DFT results

At the DD-PBE0 on HSE06 geometries level, La on Zr's site next to interstitial H in monoclinic ZrO2 (space group P21/c) (charge -1, spin 1/2, about C1 symmetry, nucleus: Zr with 7 O at 2.14 to 2.23 Å and 1 H at 2.37 Å, with the most spin) (remark: hardly checked against measurements for such a metal; this charge is never the stable one; much of the isotropic part may be the PAW potential's error; the isotropic part is numerically unsure by about 3 MHz; the orbital term is left out, and may be large; the isotropic part lacks core polarization) shows an isotropic ⁹¹Zr HFCC of 65.8 MHz.